DFT results

α-gallium(III) nitride, Pd_Ga, charge 0, spin 3/2, about C3v symmetry, nucleus: Ga with 4 N at 1.93 to 1.95 Å, 3.21 Å from the atom with the most spin, mean of 6 alike / HSE06 / ⁶⁹Ga quadrupolar coupling constant CQ -4.29 MHz / η_EFG 0.17 / ∫(ρ↑ − ρ↓) dV over the atom's Voronoi cell 0.005 electrons / local s-channel spin population (PAW-sphere projection) -0.001 electrons / PAW-sphere p spin population of the atom -0.002 electrons / d-projected spin magnetization within the atom's PAW sphere 0.007 electrons
monoclinic gallia, Ti_Ga-V_Ga, charge +1, spin 1/2, on the Ga site with 4 O at a mean 1.84 Å and the Ga site with 4 O at a mean 1.84 Å, about C2 symmetry, nucleus: Ga with 6 O at 1.92 to 2.10 Å, 1.99 Å from the atom with the most spin, mean of 4 alike / HSE06 (remark: the ground state is unsure; may be spin-contaminated) / ⁶⁹Ga quadrupolar coupling constant CQ 12.1 MHz / η_EFG 0.30 / ∫(ρ↑ − ρ↓) dV over the atom's Voronoi cell -0.006 electrons / local s-channel spin population (PAW-sphere projection) -0.005 electrons / PAW-sphere p spin population of the atom -0.008 electrons / d-projected spin magnetization within the atom's PAW sphere 0.001 electrons